Simulation summary

Within r2SCAN meta-GGA, monoclinic Ca-Pd compound Ca₆Pd₅ (space group #12) is found to have a crystal density of 4.59 g/cm³, an energy above the lowest-energy combination of other phases of 49 meV per atom, a cohesive energy Ec of 3.60 eV atom⁻¹ and a DOS at the Fermi level of 0.31 per eV per atom. Within r²SCAN+rVV10, orthorhombic ScGeTe₄ (space group #36) is found to have a crystal density of 5.83 g/cm³, an energy above the lowest-energy combination of other phases of 52 meV per atom, a cohesive energy Ec of 3.60 eV atom⁻¹ and a DOS at the Fermi level of 0.29 per eV per atom. the rhombohedral Hg-Cd-Pb compound HgCd₃Pb₂ (0001) surface (space group #166) was studied in r2SCAN meta-GGA, where its vacuum work function equals 4.0 eV. Within r2SCAN meta-GGA, the cubic Mo-Ni compound Mo₃Ni (211) surface (space group #223) (nonmagnetic calculation) is found to have a γ_surf of 2.8 J/m2. monoclinic SrZnB₂O₅ (space group #5) was studied in HSE06 hybrid DFT, where its theoretical Eg equals 5.5 eV. Within r²SCAN's bands with HSE06's correction to the gap (with spin-orbit coupling), hexagonal strontium silver phosphide (SrAgP) (space group #194) (temperature: 300, doping: 20) is found to have a theoretical Eg with SOC (negative values indicate band overlap) of 0.88 eV. Ca3PtV12O32 (space group P1) was studied in HSE06 hybrid DFT, where its cell volume per atom equals 13 Å³/atom. Within r2SCAN meta-GGA, tetragonal Li₂CaGeSe₄ (space group #121) is found to have a rigidity modulus of 18 GPa and an elastic modulus of 47 GPa. 1T-titanium(IV) sulfide was studied in r²SCAN+rVV10, where its sliding energy barrier equals 3.29 meV/Å² and its sliding barrier ΔE_slide (larger value if there are two inequivalent gaps) equals 3.29 meV/Å². Within r2SCAN meta-GGA, Er2FeIr3 (space group P63/mmc) is found to have a rigidity modulus of 69 GPa and an elastic modulus of 184 GPa. Within RPBE, the (001) surface of tetragonal thulium ruthenium silicide (TmRu₂Si₂) (space group #139) is found to have a RPBE-calculated hydrogen adsorption energy ΔE_H* of -0.12 eV, a RPBE-calculated nitrogen adsorption energy ΔE_N* of -0.12 eV and a ΔE_H* − ΔE_N* (RPBE) of 0.008 eV. Within r²SCAN+rVV10, the (01-12) surface of MoF3 (space group R-3c) is found to have an ionization potential (IP) of 5.8 eV. Within r2SCAN meta-GGA, the rhombohedral Ti₈C₄O₃ (01-12) surface (space group #166) is found to have a r2SCAN-calculated energy of nondissociative adsorption of NH₃ of -0.79 eV. monoclinic Cu₂Ga₂TeS₃ (space group #5) was studied in r²SCAN+rVV10, where its crystal density equals 5.01 g/cm³, its energy above the lowest-energy combination of other phases equals 40 meV per atom and its cohesive energy Ec equals 3.83 eV atom⁻¹. Within HSE06 hybrid DFT, triclinic hafnium titanium oxide (Hf₇TiO₁₆) (space group #2) is found to have a theoretical Eg of 4.6 eV. Within r2SCAN meta-GGA, cubic barium platinum telluride (Ba₂PtTe) (space group #225) is found to have a crystal density of 7.45 g/cm³, an energy above the lowest-energy combination of other phases of 218 meV per atom and a cohesive energy Ec of 4.30 eV atom⁻¹. Within HSE06 hybrid DFT, chalcopyrite zinc silicon arsenide is found to have a theoretical min. direct gap of 1.78 eV, a theoretical band gap with SOC of 1.72 eV, a crystal density of 4.66 g/cm³ and an energy above the lowest-energy combination of other phases of -92 meV per atom. Measurements on it find a smallest direct gap of 2.12 eV (chalcopyrite, 300 K, A transition, pseudodirect material), a band gap of 1.74 eV (chalcopyrite, 300 K) and a density of 4.7 g/cm³ (chalcopyrite). monoclinic Ca₃MnV₄(PO₄)₈ (space group #12) was studied in r²SCAN+U, where its cell volume per atom equals 12 Å³/atom. Within r2SCAN meta-GGA, monoclinic Ag₂CdGeS₄ (space group #7) is found to have a net magnetization of 0.0 μB per atom. Within GGA-PBEsol, the (011) surface of orthorhombic scandium nickel silicide (Sc₅Ni₄Si₆) (space group #71) (nonmagnetic calculation) is found to have a γ_surf of 1.7 J/m2. cubic neodymium indium telluride (Nd₂InTe) (space group #225) was studied in r2SCAN meta-GGA, where its crystal density equals 7.43 g/cm³, its energy above the lowest-energy combination of other phases equals 384 meV per atom and its DOS at the Fermi level equals 1.06 per eV per atom. The (100) surface of BaCa(CO3)2 (space group P21/m) was studied in r2SCAN meta-GGA, where its γ_surf equals 0.4 J/m2. Within r2SCAN meta-GGA, orthorhombic La-Pd-Cu compound La₃PdCu₃ (space group #44) is found to have a cell volume per atom of 24 Å³/atom. Ca11(CN2)2N6 (space group P42/mnm) was studied in r2SCAN meta-GGA, where its bulk modulus K equals 76 GPa.